{"compound": "Co on Mo's site beside an adatom of H in free-standing monolayer 2H-MoS2", "method": "r²SCAN+rVV10", "remark": "such values missed their lab check", "transition level above valence band (+2/+1) [eV]": -0.65, "transition level below conduction band (+2/+1) [eV]": 2.42, "transition level relative to the vacuum level (+2/+1) [eV]": -6.81, "transition level above valence band (+1/0) [eV]": 0.31, "transition level below conduction band (+1/0) [eV]": 1.46, "transition level relative to the vacuum level (+1/0) [eV]": -5.85}
{"compound": "zinc-blende GaSb", "space_group": "#216", "system": "bromine dopant on an antimony site (BrSb)", "method": "r²SCAN+rVV10 with HSE06 band edges", "remark": "an unsure finite-size correction; spin-orbit coupling matters here, and is left out", "transition level above valence band (+2/+1) [eV]": 0.47, "transition level below conduction band (+2/+1) [eV]": 0.41}
{"compound": "B4C", "space_group": "Cm", "system": "interstitial Au", "method": "G0W0@r²SCAN + r²SCAN relaxation energies", "remark": "a lower state may be missing; spin-orbit coupling matters here, and is left out; less sure for a partly filled d or f shell; a charge may not be stable; an unsure finite-size correction; the host's gap may be too narrow; not converged with the cell's size; not checked against measurements", "transition level above valence band (+2/+1) [eV]": -0.15}
{"compound": "BiSbTe₃", "space_group": "#10", "system": "iodine dopant on a tellurium site (ITe), ordered alloy, 2n, first shell of 1 Sb plus 2 Bi averaging 3.04 Å", "method": "HSE06 + a hydrogenic model with r²SCAN's band mass", "remark": "an unsure finite-size correction; spin-orbit coupling matters here, and is left out; this method missed its lab check", "transition level above valence band (+1/0) [eV]": 0.63, "transition level below conduction band (+1/0) [eV]": 0.00}
{"compound": "BN", "space_group": "#216", "system": "antisite nitrogen on the boron sublattice (NB), spin-polarized, total moment 1 μB at charge state +1 and 0 μB at charge state 0", "method": "HSE06 hybrid DFT", "transition level above valence band (+1/0) [eV]": 2.80, "transition level below conduction band (+1/0) [eV]": 2.99}
{"compound": "cubic Y2O3", "space_group": "Ia-3", "system": "Fe on Y's site, on the 8a site with 6 O neighbours at a mean 2.28 Å", "method": "DD-RSH-CAM", "remark": "less sure for a partly filled d or f shell; a charge may not be stable; the host's gap may be too wide; this method missed its lab check", "transition level above valence band (+2/+1) [eV]": 1.58, "transition level below conduction band (+2/+1) [eV]": 5.50, "transition level above valence band (+1/0) [eV]": 1.74, "transition level below conduction band (+1/0) [eV]": 5.34}
{"compound": "wurtzite AlN", "system": "hafnium–scandium complex (HfAl–ScAl), most stable configuration of each charge state", "method": "r2SCAN meta-GGA", "remark": "its two charges lie on unlike sites or axes; not checked against measurements", "transition level above valence band (+1/0) [eV]": 3.83, "pressure coefficient of the transition level's height above the valence band (+1/0) [meV/GPa]": 11, "pressure coefficient of the transition level's depth below the conduction band (+1/0) [meV/GPa]": 31}
{"compound": "bixbyite In₂O₃", "system": "technetium dopant on an indium site (TcIn), on In bonded to 6 O at 2.18 Å on average, magnetization 2 μB per cell at charge +2 and 3 μB per cell at charge +1, not the lowest-energy form at charge +2", "method": "DD-r²SCAN", "transition level above valence band (+2/+1) [eV]": 1.11, "transition level below conduction band (+2/+1) [eV]": 2.41}
{"compound": "interstitial of Fe within the atomic layer of free-standing single-layer InSe", "method": "r²SCAN+rVV10", "remark": "the same atoms are lower as another defect; its charges may be different centres; such values missed their lab check", "transition level above valence band (+1/0) [eV]": 1.05, "transition level below conduction band (+1/0) [eV]": 1.02, "transition level relative to the vacuum level (+1/0) [eV]": -5.22}
{"compound": "Zn4SeS3", "space_group": "P-43m", "system": "interstitial H, an ordered alloy", "method": "DD-RSH-CAM", "remark": "a lower state may be missing; this method missed its lab check", "transition level above valence band (+1/-1) [eV]": 2.28, "transition level below conduction band (+1/-1) [eV]": 1.43}
{"compound": "Ti interstitial in a-Al₂O₃", "system": "mean of per-cell minimum-energy sites", "method": "r2SCAN meta-GGA", "remark": "not checked against measurements; a learned potential made the glass", "transition level above valence band (+4/+3) [eV]": 1.23, "transition level above valence band (+3/+2) [eV]": 2.81}
{"compound": "two P-for-Se substitutions on adjacent sites of one Se plane in free-standing 2H-phase monolayer WSe₂", "method": "rev-vdW-DF2", "remark": "such values missed their lab check", "transition level above valence band (0/-1) [eV]": 0.43, "transition level below conduction band (0/-1) [eV]": 1.17, "transition level relative to the vacuum level (0/-1) [eV]": -4.88, "transition level above valence band (-1/-2) [eV]": 1.35, "transition level below conduction band (-1/-2) [eV]": 0.25, "transition level relative to the vacuum level (-1/-2) [eV]": -3.96}
{"compound": "YAG (Y₃Al₅O₁₂)", "system": "tantalum interstitial (Taᵢ)", "method": "DD-RSH-CAM", "remark": "a lower state may be missing; spin-orbit coupling matters here, and is left out; less sure for a partly filled d or f shell; the host's gap may be too wide; this method missed its lab check", "transition level above valence band (+1/0) [eV]": 6.86, "transition level below conduction band (+1/0) [eV]": 1.22, "transition level above valence band (0/-1) [eV]": 7.57, "transition level below conduction band (0/-1) [eV]": 0.51}
{"compound": "4H-SiC", "space_group": "P63mc", "system": "Cl on C's site next to interstitial C, on the hexagonal site of C, net spin 0 μB at charge +1 and 1 μB at charge 0, in a metastable form at charge +1", "method": "HSE06 hybrid DFT", "remark": "it has rearranged away from the named sites", "transition level above valence band (+1/0) [eV]": 2.34, "transition level below conduction band (+1/0) [eV]": 0.80}
{"compound": "rutile GeO2", "space_group": "P42/mnm", "system": "N on O's site, net spin 1 μB at charge +2 and 0 μB at charge +1, in a metastable form at charge +2", "method": "r2SCAN meta-GGA", "remark": "one charge is never the lowest (negative U); one charge would lose its carrier to a band; this method missed its lab check", "transition level above valence band (+2/+1) [eV]": -0.39, "transition level below conduction band (+2/+1) [eV]": 2.89}
{"compound": "cubic GaP", "system": "palladium dopant on a gallium site (PdGa)", "method": "r²SCAN with HSE06 band edges", "remark": "less sure for a partly filled d or f shell; a charge may not be stable", "transition level above valence band (-2/-3) [eV]": 2.13, "transition level below conduction band (-2/-3) [eV]": 0.13}